Calculated properties

crystal, system, theory, remark, CN_eff(N), mean bond length of nitrogen atoms [Å]
Pbcn-HfO₂ containing 12.5 at.% Ta (cation basis) and 6.25 at.% N (anion basis), "stress-free, one quasi-random Hf28Ta4O60N4 cell", r2SCAN+rVV10, -, 2.6, 1.995
w-Al₀.₆₇Sc₀.₃₃N with Ca at 18.8% of the metal sites and charge-balancing vacancies at 6.25% of the N sites, "stress-free, one quasi-random Al23Sc16Ca9N45 cell", r2SCAN+rVV10, -, 3.5, 1.982
"layered hexagonal Al₀.₇₅Sc₀.₂₅N doped with 2.08 cat% In, held flat", "stress-free, one quasi-random Al35Sc12InN48 cell", r2SCAN+rVV10, -, 4.6, 2.000
In-doped rocksalt Ga₀.₇₅Sc₀.₂₅N with 2.08% of the cation sites substituted, "stress-free, one quasi-random Ga35Sc12InN48 cell", r2SCAN+rVV10, -, 5.9, 2.143
"Nb,N-codoped t-HfO₂ (P42/nmc) with 12.5% Nb on the cation sublattice and 6.25% N on the anion sublattice", "stress-free, one quasi-random Hf28Nb4O60N4 cell", r2SCAN+rVV10, "the tetragonal cell is distorted, and is tetragonal only on average", 2.6, 2.016
"Ca+Zr co-substituted AlN in the zinc blende structure (cation site fractions: Ca 8.33%, Zr 8.33%)", "stress-free, one quasi-random Al40Ca4Zr4N48 cell", r2SCAN+rVV10, -, 3.7, 1.919
"layered hexagonal Al₀.₇₅Sc₀.₂₅N doped with 8.33 cat% Y, held flat", "clamped to the wurtzite phase's (0001) plane at +3% biaxial strain, one quasi-random Al32Sc12Y4N48 cell", r2SCAN+rVV10, -, 4.1, 1.981
w-Al₀.₇₅Sc₀.₂₅N:Ga with Ga at 16.7% of cation sites, "(0001) film at +1% biaxial strain, one quasi-random Al28Sc12Ga8N48 cell", r2SCAN+rVV10, -, 3.8, 1.947
rock salt Al0.83Sc0.17N with In on 4.17% of the cation sites, "stress-free, one quasi-random Al38Sc8In2N48 cell", r2SCAN+rVV10, -, 5.8, 2.069
"Zn+Ti co-substituted GaN in the zinc blende structure (cation site fractions: Zn 4.17%, Ti 4.17%)", "stress-free, one quasi-random Ga44Zn2Ti2N48 cell", r2SCAN+rVV10, -, 4.0, 1.946
"Al₀.₆₇Sc₀.₃₃N (wurtzite), Ge content 12.5% of cation sites, compensating cation vacancies 4.17% of cation sites", "stress-free, one quasi-random Al24Sc16Ge6N48 cell", r2SCAN+rVV10, -, 3.6, 1.938
rock salt AlN with Mg on 25% of the cation sites and Mo on 8.33% of the cation sites, "stress-free, one quasi-random Al32Mg12Mo4N48 cell", r2SCAN+rVV10, -, 5.7, 2.053
Al₀.₆₇Sc₀.₃₃N constrained to the flat-layered hexagonal structure and containing 6.25% Zn on a cation basis plus compensating V_N on 2.08% of the N sublattice, "stress-free, one quasi-random Al29Sc16Zn3N47 cell", r2SCAN+rVV10, -, 4.6, 2.016
wurtzite AlN co-doped with Ca (8.33% of cation sites) and Si (8.33% of cation sites), "(0001) film at +3% biaxial strain, one quasi-random Al40Ca4Si4N48 cell", r2SCAN+rVV10, -, 3.7, 1.907
layered hexagonal (held flat) AlN with Mg on 16.7% of the cation sites and Ti on 16.7% of the cation sites, "stress-free, one quasi-random Al32Mg8Ti8N48 cell", r2SCAN+rVV10, -, 4.6, 1.977
"Ca+Ge co-substituted AlN in the zinc blende structure (cation site fractions: Ca 8.33%, Ge 8.33%)", "stress-free, one quasi-random Al40Ca4Ge4N48 cell", r2SCAN+rVV10, -, 3.8, 1.900